Simulation summary

We ran r2SCAN+SOC on a neutral Sn-on-Nb antisite defect (site 5 of 6) in orthorhombic SnPtNb$_{14}$ in Cmmm, No. 65 (supercell of 32 atoms) and found that its density of states within about 0.4 eV of the Fermi energy is 0.881 states/eV per atom. When hexagonal CuY$_3$Mg$_3$Ge$_2$ in P$\bar{6}$2m, No. 189 is calculated with r²SCAN, the density of states within about 0.4 eV of the Fermi energy is 0.323 states/eV per atom. We ran v2-sregTM on K2NiF4-type MoSr$_2$O$_4$ and found that its density of states within about 0.4 eV of the Fermi energy is 0.369 states/eV per atom. We ran PBEsol on orthorhombic La$_4$PSb$_2$As in Cmmm, No. 65 and found that its density of states within about 0.4 eV of the Fermi energy is 0.198 states/eV per atom and its ΔH$_{mix}$ relative to La$_4$PAs$_3$ (Cmmm) and La$_4$PSb$_3$ (Cmmm) is 44.82 meV atom⁻¹.